rhombohedral elemental antimony (R-3m, no. 166), (11-20) surface plane, 4.4 Å thick film; DFT-PBE; density of states within about 0.2 eV of the Fermi level 0.305 states/eV per atom
SnGe3 (Pmn21, no. 31); DFT (LDA) (remark: doubtful); density of states within about 0.2 eV of the Fermi level 0.046 states/eV per atom
RuGeO4 (Cmmm), (010) surface, 6.3 Å film; DFT-r2SCAN; density of states within about 0.2 eV of the Fermi level 0.541 states/eV per atom
BiLi (P4/mmm, no. 123); DFT-PBE (remark: doubtful); density of states within about 0.2 eV of the Fermi level 0.321 states/eV per atom
L10 PtNi, (110) surface plane, 7.6 Å thick film; vdW-DF-C09; density of states within about 0.2 eV of the Fermi level 1.646 states/eV per atom; spin polarisation near the Fermi level -46.70 %; largest spin moment on one atom 0.728 μB
Al2NiCo (P21, no. 4), (001) surface plane, 13.7 Å thick film; DFT (LDA); density of states within about 0.2 eV of the Fermi level 0.696 states/eV per atom
HfSi2, (001) film, about 9 Å thick; DFT-r2SCAN; density of states within about 0.2 eV of the Fermi level 0.325 states/eV per atom
indium monobismuthide (P4/nmm, no. 129), (100) surface plane, 9.9 Å thick film; DFT-PBE (remark: doubtful); density of states within about 0.2 eV of the Fermi level 0.392 states/eV per atom
Nb2SC MAX phase (P63/mmc); DFT-PBE; density of states within about 0.2 eV of the Fermi level 0.404 states/eV per atom
NiPt2CoSi2 (R3m, no. 160), (11-20) surface plane, 3.9 Å thick film; DFT (LDA); density of states within about 0.2 eV of the Fermi level 0.804 states/eV per atom
NiRuGe2 (P21, no. 4), (001) surface plane, 14.2 Å thick film; optB86b-vdW; density of states within about 0.2 eV of the Fermi level 0.537 states/eV per atom
AuCu3-type In3Sc (Pm-3m, no. 221), (111) surface plane, 12.9 Å thick film; DFT (LDA); density of states within about 0.2 eV of the Fermi level 0.567 states/eV per atom
MgZn (Pmmn), (100) surface, 6.2 Å film; DFT-PBE (remark: doubtful); density of states within about 0.2 eV of the Fermi level 0.348 states/eV per atom
C54 titanium digermanide (Fddd, no. 70), (100) surface plane, 3.8 Å thick film; optB88-vdW; density of states within about 0.2 eV of the Fermi level 0.661 states/eV per atom
TaTiC2 (R-3m, no. 166), (10-10) surface plane, 3.6 Å thick film; DFT-PBEsol; density of states within about 0.2 eV of the Fermi level 0.374 states/eV per atom
Hg2MgLi4Ge (R3m, no. 160), (11-20) surface plane, 11.4 Å thick film; DFT-PBEsol; density of states within about 0.2 eV of the Fermi level 0.282 states/eV per atom
B2 SiCo, (110) surface plane, 5.9 Å thick film; DFT-PBEsol; density of states within about 0.2 eV of the Fermi level 0.662 states/eV per atom; largest spin moment on one atom 0.222 μB
Ag3Au (C2/m, no. 12), (001) surface plane, 4.9 Å thick film; DFT (LDA); density of states within about 0.2 eV of the Fermi level 0.315 states/eV per atom
AlGaNAs (P3m1, no. 156); rSCAN; density of states within about 0.2 eV of the Fermi level 0.124 states/eV per atom
CuAl (C2/m, no. 12), (100) surface plane, 3.8 Å thick film; DFT-PBEsol; density of states within about 0.2 eV of the Fermi level 0.514 states/eV per atom
Pd2TeS3 (P21, no. 4), (001) surface plane, 18.6 Å thick film; DFT-PBE (remark: doubtful: the cells may differ in a second way, such as a distortion that only some of them made, so their differences needn't come from the stated change); density of states within about 0.2 eV of the Fermi level 0.359 states/eV per atom
AlIn2NSb2 (I-4m2, no. 119), (100) surface plane, 8.2 Å thick film; DFT-PBEsol; density of states within about 0.2 eV of the Fermi level 0.164 states/eV per atom
PbAgY (P-62m, no. 189); DFT-PBE; density of states within about 0.2 eV of the Fermi level 0.164 states/eV per atom
merenskyite (palladium ditelluride), (10-10) surface plane, 10.6 Å thick film; DFT-PBE (remark: doubtful); density of states within about 0.2 eV of the Fermi level 0.312 states/eV per atom
cobalt monoboride (Pnma, no. 62), (100) surface plane, 5.2 Å thick film; DFT-PBE; density of states within about 0.2 eV of the Fermi level 0.825 states/eV per atom
TiZrSi4 (F222, no. 22); DFT-r2SCAN; density of states within about 0.2 eV of the Fermi level 0.331 states/eV per atom
TiZrPTe2 (C2/m); optB88-vdW; density of states within about 0.2 eV of the Fermi level 0.451 states/eV per atom
VTaP2 (Imm2, no. 44), (100) surface plane, 9.6 Å thick film; DFT-PBEsol; density of states within about 0.2 eV of the Fermi level 0.674 states/eV per atom
Nb3CN2 (Amm2, no. 38), (010) surface plane, 9.1 Å thick film; DFT-r2SCAN; density of states within about 0.2 eV of the Fermi level 0.542 states/eV per atom
Ta3Ga2 (P4/mbm); DFT-PBE; density of states within about 0.2 eV of the Fermi level 0.317 states/eV per atom
SnFe3 (P63/mmc, no. 194), (0001) surface plane, 8.5 Å thick film; DFT-r2SCAN; density of states within about 0.2 eV of the Fermi level 0.807 states/eV per atom; spin polarisation near the Fermi level -58.48 %; largest spin moment on one atom 2.812 μB
PtRh (R-3m, no. 166); DFT-PBEsol; density of states within about 0.2 eV of the Fermi level 1.682 states/eV per atom; mean Fermi velocity 4.354 10⁵ m/s